Calculated properties

Pb2GeO6 [P4_2/mnm] (temperature: 300, grain: 50) was studied in Boltzmann equation in r2SCAN, where its r2SCAN BTE mode-averaged phonon linewidth normalized by frequency at 300 K equals 1.89 % and its proportion of κ_L due to wave-like phonon tunnelling at 300 K (Boltzmann equation, r2SCAN) equals 4.49 %.
Mg2NiO3 [P-3m1] (temperature: 300) was studied in Boltzmann equation in r2SCAN, where its r2SCAN BTE mode-averaged phonon linewidth normalized by frequency at 300 K equals 0.96 % and its proportion of κ_L due to wave-like phonon tunnelling at 300 K (Boltzmann equation, r2SCAN) equals 1.48 %.
KNa8V3O3S9 [P2_1] (temperature: 300) was studied in Boltzmann equation in r2SCAN, where its r2SCAN BTE mode-averaged phonon linewidth normalized by frequency at 300 K equals 8.04 %.
Within Boltzmann equation in r2SCAN, Tl2ZnSiTe4 [I-42m] (temperature: 300) is found to have a r2SCAN BTE mode-averaged phonon linewidth normalized by frequency at 300 K of 21.60 %.
AgAuInGaTe4 [I-4] (temperature: 300) was studied in Boltzmann equation in r2SCAN+rVV10, where its r2SCAN BTE mode-averaged phonon linewidth normalized by frequency at 300 K equals 8.58 %.
CrBO3 [R-3c] (temperature: 300) was studied in Boltzmann equation in r2SCAN, where its r2SCAN BTE mode-averaged phonon linewidth normalized by frequency at 300 K equals 0.58 % and its proportion of κ_L due to wave-like phonon tunnelling at 300 K (Boltzmann equation, r2SCAN) equals 0.79 %.
Cs3BiTe3 [C2/c] was studied in Boltzmann equation in r2SCAN+rVV10, where its r2SCAN BTE mode-averaged phonon linewidth normalized by frequency at 300 K equals 12.90 %.
TiPdPb [P-4m2] (temperature: 300) was studied in Boltzmann equation in r2SCAN, where its r2SCAN BTE mode-averaged phonon linewidth normalized by frequency at 300 K equals 1.67 %.
RbTlMn3Te4 [Pbam] (temperature: 300) was studied in Boltzmann equation in r2SCAN+rVV10, where its r2SCAN BTE mode-averaged phonon linewidth normalized by frequency at 300 K equals 5.89 % and its proportion of κ_L due to wave-like phonon tunnelling at 300 K (Boltzmann equation, r2SCAN) equals 37.02 %.
Within Boltzmann equation in r2SCAN, Ca2Mn3O8 [R-3m] (temperature: 300) is found to have a r2SCAN BTE mode-averaged phonon linewidth normalized by frequency at 300 K of 0.70 % and a proportion of κ_L due to wave-like phonon tunnelling at 300 K (Boltzmann equation, r2SCAN) of 1.85 %.
ZnTe2 [Pa-3] (temperature: 300) was studied in Boltzmann equation in r2SCAN+rVV10, where its r2SCAN BTE mode-averaged phonon linewidth normalized by frequency at 300 K equals 11.30 %.
Rb6Sn2O7 [P2_1] (temperature: 300) was studied in Boltzmann equation in r2SCAN, where its r2SCAN BTE mode-averaged phonon linewidth normalized by frequency at 300 K equals 12.90 %.